Relaxed structures from a DFT study of the aqueous cleavage of the Si-Si bond of SiH(OSiH3)2-SiH3 (a cluster model of silicon's native oxide) by water (helped by H3PO4); 3 further explicit waters

They can include metastable forms and fragments. Learned potentials proposed many of the starting structures.

The reactants' complex (21 H, 10 O, 1 P and 4 Si atoms, singlet), relaxed in B3LYP-D4 in a continuum of water:
36
pbc="F F F"
Si 0.174 2.017 1.585
O 0.973 1.022 0.507
Si 2.103 1.169 -0.705
O 2.107 -0.271 -1.504
Si 2.73 -1.813 -1.422
Si 4.205 1.632 0.232
O -3.229 -2.131 2.876
O -2.206 -0.146 -0.065
P -1.561 -1.493 -0.142
O -1.375 -2.034 -1.594
O -0.143 -1.476 0.57
O -2.337 -2.657 0.54
O -1.684 1.663 -2.061
O -3.567 0.473 2.234
O -0.284 -0.367 -3.196
H 1.172 2.867 2.276
H -0.521 1.139 2.547
H -0.789 2.865 0.849
H 1.622 2.191 -1.661
H 4.006 -1.846 -2.171
H 1.746 -2.722 -2.044
H 2.967 -2.178 -0.007
H 4.117 2.845 1.086
H 5.201 1.862 -0.846
H 4.64 0.478 1.062
H -4.083 -2.556 3.048
H -2.696 -2.476 1.49
H -1.141 2.389 -1.717
H -3.426 -1.161 2.771
H 0.62 -0.289 -2.84
H -3.03 1.071 2.777
H 0.297 -0.59 0.56
H -1.887 1.096 -1.279
H -0.929 -1.384 -2.262
H -3.054 0.351 1.399
H -0.741 0.462 -2.895

The products' complex (21 H, 10 O, 1 P and 4 Si atoms, singlet), relaxed in B3LYP-D4 in a continuum of water:
36
pbc="F F F"
Si -1.824 -1.684 -1.696
O -1.303 -2.391 -0.284
Si -1.448 -2.192 1.347
O -2.039 -0.705 1.629
Si -3.151 0.501 1.71
Si 0.198 2.556 -2.503
O 1.144 -3.626 -1.089
O 2.2 -1.28 -1.344
P 1.96 -0.36 -0.106
O 0.522 0.246 -0.297
O 3.016 0.778 -0.349
O 2.103 -1.043 1.214
O 0.004 1.905 1.629
O -0.009 -2.418 2.061
O 2.516 2.967 1.041
H -2.453 -0.377 -1.412
H -0.667 -1.526 -2.601
H -2.82 -2.588 -2.321
H -2.36 -3.211 1.881
H -2.988 1.413 0.557
H -2.95 1.247 2.974
H -4.516 -0.08 1.689
H -1.134 2.09 -2.052
H 0.007 3.605 -3.539
H 0.961 1.435 -3.098
H 1.594 -4.155 -0.411
H 0.275 -3.395 -0.7
H 1.821 -2.224 -1.253
H 0.229 0.845 0.47
H 2.872 1.617 0.188
H 0.861 2.385 1.566
H 0.019 1.476 2.498
H 0.793 -1.9 1.766
H 0.946 3.144 -1.368
H 2.46 3.75 0.468
H 3.157 3.196 1.733

An intermediate (21 H, 10 O, 1 P and 4 Si atoms, singlet), relaxed in B3LYP-D4 in a continuum of water:
36
pbc="F F F"
Si -2.92 -0.594 -2.426
O -2.014 -0.417 -1.059
Si -0.94 1.025 -0.659
O 0.18 2.409 -0.296
Si 0.13 3.941 -0.88
Si -1.73 1.166 1.55
O 3.389 -1.885 -0.065
O -1.751 -2.431 0.418
P -0.262 -2.714 0.781
O 0.212 -2.007 2.003
O 0.604 -2.41 -0.496
O -0.146 -4.269 1.017
O 2.132 1.835 1.457
O 0.406 0.048 -1.069
O 2.381 -0.644 1.965
H -2.093 -0.412 -3.647
H -3.487 -1.965 -2.419
H -4.031 0.391 -2.463
H -1.589 1.798 -1.76
H 1.213 4.722 -0.23
H -1.173 4.594 -0.584
H 0.333 3.97 -2.353
H -0.612 1.203 2.533
H -2.672 0.097 1.982
H -2.457 2.462 1.692
H 2.552 -2.316 -0.333
H 3.993 -2.61 0.161
H -1.909 -1.596 -0.193
H 2.243 0.356 1.73
H 1.416 2.068 0.804
H 2.872 -1.092 1.191
H 2.957 2.163 1.067
H 0.538 -1.422 -0.797
H 1.258 0.495 -0.945
H -0.504 -4.834 0.31
H 1.481 -1.126 2.014
